PBE0-D3(BJ)//ωB97X-D3(BJ) gives the dissociation of gaseous AuCl(C2H4) into AuCl and C2H4 (remark: not checked against measurements) a bond dissociation energy at 0 K of 2.17 eV. r2SCAN+rVV10 predicts that HNMe2 adsorbed on α-cristobalite SiO2(101) with 2.4 OSiMe3 and 2.4 OH per nm² (coverage 0.61 per nm², intact) (remark: distant slab atoms move, so it may depend on the cell's size; one of several forms of this termination) has a shortest H···N hydrogen-bond distance (surface O-H donor) of 1.60 Å and a largest change in C–N bond distance upon adsorption of 0.013 Å. PBEsol on r2SCAN geometries gives vacancy-mediated Ag diffusion in tungsten carbide (P-6m2) (on W's site, paired with a vacancy of W) (remark: not checked against measurements) a vacancy–solute binding energy, positive for attraction of 1.03 eV. HSE predicts that monoclinic (P21/c) Hf0.5Zr0.5O2 with Sn on 6.25% of the cation sites and uncompensated vacancies on 3.12% of the O sites (stress-free, one quasi-random Hf15Zr15Sn2O62 cell) (remark: not checked against measurements) has a mean static dielectric constant at fixed strain of 19.2, a one third of the trace of the optical dielectric tensor of 4.57, an ε_min^S (static, smallest principal value) of 16.7, an ε2^S (static, ε1^S ≤ ε2^S ≤ ε3^S, principal values) of 19.7 and a largest eigenvalue of the static dielectric tensor at fixed strain of 21.3. r2SCAN+rVV10//rev-vdW-DF2 gives the reaction CH3C(O)2CHC(CH3)O* → CH3C(CH)O* + CH3C(O)O* on Co(0001) (remark: not checked against measurements) a reaction energy E_rxn, non-interacting separate adsorbates of -0.22 eV. CCSD(T)//ωB97X-D3(BJ) gives the gas-phase dissociation Ge(O)Me2 → Ge(O)Me + CH3 (remark: not checked against measurements) a bond dissociation energy at 0 K of 2.91 eV. r²SCAN predicts that a vacancy of C in 3C-SiC (F-43m) (in its lowest form at each charge) (remark: not checked against measurements) has a lowest principal value of the force dipole tensor at defect charge q = 0 (positive when it dilates the crystal) of -10.0 eV, an intermediate eigenvalue of the elastic dipole tensor in charge state 0 (positive for lattice expansion) of -10.0 eV and an elastic dipole tensor, max. principal value (q = 0, > 0 for expansion) of 12.2 eV. r²SCAN gives a Zn atom (neighbours O at 1.95, 1.99, 2.01 and 2.06 Å; H at 1.86 Å; nearest metal Zn at 2.85 Å; 1.86 Å from the defect) at interstitial H (charge -1; as H on metal; nearest metals Zn at 1.9 Å, In at 2.0 Å, In at 2.2 Å, Zn at 3.2 Å and Ga at 3.3 Å) in amorphous indium gallium zinc oxide with an atomic ratio of In:Ga:Zn = 5:1:6 (remark: such values missed their lab check; a learned potential made the glass; usually not the lowest form at this charge) an electric quadrupole interaction constant C_Q(⁶⁷Zn) of -14.2 MHz and an electric field gradient asymmetry parameter of 0.51.